Computed values

added Ge atom in a-Ru₅₀Zr₅₀, starting positions at the largest voids, after relaxation, mean over sites by PBEsol on r2SCAN geometries (remark: not checked against measurements; a learned potential made the glass) => heat of solution relative to bulk Ge -1.26 eV, saddle-point energy of the lowest-barrier hop relative to bulk Ge -0.09 eV